At the rVV10 level, CSe₂ (carbon diselenide) [Cmce] shows an energy relative to the P42/mnm structure of -26.73 meV/atom.